Computed values

Compound	Functional	Remark	Activation barrier with respect to the separately adsorbed reactants [eV]
the reaction Mo((CH3)3CN)2Cl2* + O* → Mo(CH3C(CH2)(CH3)N)((CH3)3CN)Cl2* + OH* on Mo(110)	r2SCAN+rVV10//rev-vdW-DF2	the same calculation in rev-vdW-DF2 missed its lab check	1.27